{"formula": "trigonal Mg3Y3IrAgCu", "sg": "P3", "case": "neutral Ag on the Mg site (Ag_Mg), 27-atom cell, from the pure elements", "xc": "PBEsol", "formation energy [eV]": -0.07}
{"formula": "monoclinic ordered In0.5Ga0.25Al0.25P", "sg": "Pm", "case": "neutral Al vacancy (V_Al) (site 2 of 2), 32-atom cell, from the pure elements", "xc": "HSE06", "remark": "doubtful: it includes the strain energy of another functional's geometry", "formation energy [eV]": 4.32}
{"formula": "triclinic In6N2PAs3", "sg": "P1", "case": "neutral P on the N site (P_N) (site 2 of 2), 24-atom cell, from the pure elements", "xc": "r2SCAN+SOC", "remark": "doubtful: it includes the strain energy of another functional's geometry", "formation energy [eV]": -1.35}
{"formula": "trigonal WSi2C3", "sg": "P3m1", "case": "neutral C vacancy (V_C) (next to 3 Si and 1 W), 24-atom cell, from the pure elements", "xc": "r2SCAN", "formation energy [eV]": 2.23}
{"formula": "trigonal Ti3VC2P2", "sg": "P3m1", "case": "neutral vanadium on the Ti site (site 3 of 3), 32-atom cell, from the pure elements", "xc": "r2SCAN", "formation energy [eV]": 0.69}
{"formula": "SrRh2P2", "sg": "I4/mmm", "case": "neutral P-on-Rh antisite, 25-atom cell, from the pure elements", "xc": "HSE06", "remark": "doubtful: it includes the strain energy of another functional's geometry", "formation energy [eV]": 2.60}
{"formula": "tetragonal Co2PdAl3", "sg": "P4/mmm", "case": "neutral Pd vacancy (V_Pd), 24-atom cell, from the pure elements", "xc": "SCAN", "remark": "doubtful: it includes the strain energy of another functional's geometry", "formation energy [eV]": 1.97}
{"formula": "rhombohedral SrIrZnGa", "sg": "R3m", "case": "neutral Sr vacancy (V_Sr), 32-atom cell, from the pure elements", "xc": "PBEsol", "formation energy [eV]": 2.93}
{"formula": "Hf2VS4Te2", "case": "neutral V-on-Te antisite in a sheet, 27-atom cell, from the pure elements", "xc": "PBEsol", "formation energy [eV]": 3.74}
{"formula": "monoclinic ordered GaAs0.25Sb0.75", "sg": "Cm", "case": "neutral As vacancy (V_As) (site 1 of 2), 32-atom cell, from the pure elements", "xc": "LDA", "remark": "doubtful: it includes the strain energy of another functional's geometry", "formation energy [eV]": 3.02}
{"formula": "tetragonal Si5C3", "sg": "I-42m", "case": "neutral C vacancy (V_C) (site 2 of 2), 40-atom cell, C-rich", "xc": "HSE06", "remark": "doubtful: it includes the strain energy of another functional's geometry", "formation energy [eV]": -0.14}
{"formula": "skutterudite EuFe4Sb12", "case": "neutral native Fe interstitial (Fe_i), 34-atom cell, from the pure elements", "xc": "PBEsol", "remark": "not the ground state", "formation energy [eV]": 0.46}
{"formula": "orthorhombic zinc metastannate", "sg": "Pnc2", "case": "neutral Sn on the Zn site (Sn_Zn), 40-atom cell, from the pure elements", "xc": "mBEEF", "remark": "doubtful: it includes the strain energy of another functional's geometry", "formation energy [eV]": 2.24}
{"formula": "trigonal Zr6FeBi2", "sg": "P31m", "case": "neutral Zr on the Bi site (Zr_Bi), 27-atom cell, from the pure elements", "xc": "r2SCAN+SOC", "remark": "doubtful: it includes the strain energy of another functional's geometry", "formation energy [eV]": 2.04}
{"formula": "Hf4Zr2C3N3", "sg": "Pmm2", "case": "neutral Zr vacancy (site 2 of 2), 24-atom cell, from the pure elements", "xc": "HSE06", "remark": "doubtful: it includes the strain energy of another functional's geometry", "formation energy [eV]": 4.83}
{"formula": "Ti3AuC", "sg": "Pm-3m", "case": "neutral Au interstitial, 40-atom cell, from the pure elements", "xc": "r2SCAN+SOC", "formation energy [eV]": 3.36}
{"formula": "trigonal HfNbMo2N4", "sg": "P3m1", "case": "neutral Mo vacancy (V_Mo) (site 1 of 2), 32-atom cell, from the pure elements", "xc": "HSE06", "remark": "doubtful: it includes the strain energy of another functional's geometry", "formation energy [eV]": -1.10}
{"formula": "monoclinic In5GaP2Sb4", "sg": "Cm", "case": "neutral Cu interstitial (Cu_i), 24-atom cell, from the pure elements", "xc": "HSE06", "remark": "doubtful: it includes the strain energy of another functional's geometry", "formation energy [eV]": 1.37}
{"formula": "Y3Ir2NiAl3", "sg": "P31m", "case": "neutral Al interstitial, 27-atom cell, from the pure elements", "xc": "HSE06", "remark": "doubtful: it includes the strain energy of another functional's geometry", "formation energy [eV]": 1.81}
{"formula": "trigonal ordered Cd0.125Zn0.875S0.75Se0.25", "sg": "P3m1", "case": "neutral Li interstitial (Li_i), 48-atom cell, from the pure elements", "xc": "SevenNet-0+D3(BJ) (machine-learned potential)", "formation energy [eV]": -0.82}
{"formula": "Hf2ZrNbN4", "sg": "I-4m2", "case": "neutral N interstitial, 32-atom cell, from the pure elements", "xc": "SOGGA", "remark": "doubtful: it includes the strain energy of another functional's geometry", "formation energy [eV]": 2.58}
{"formula": "rhombohedral Pb2TiSnO6", "sg": "R3", "case": "neutral Pb vacancy (V_Pb) (site 1 of 2), 30-atom cell, from the pure elements", "xc": "MACE-MPA-0 (machine-learned potential)", "formation energy [eV]": 4.58}
{"formula": "monoclinic PtSeTe", "sg": "P2_1/m", "case": "neutral Pt on the Se site (Pt_Se), 24-atom cell, from the pure elements", "xc": "r2SCAN", "remark": "doubtful: it includes the strain energy of another functional's geometry", "formation energy [eV]": 0.61}
{"formula": "monoclinic ordered Sn0.5Ge1.5SiN4", "sg": "C2/m", "case": "neutral Si on the Ge site (Si_Ge) (6-fold site), 28-atom cell, from the pure elements", "xc": "BEEF-vdW", "remark": "doubtful: it includes the strain energy of another functional's geometry", "formation energy [eV]": -2.50}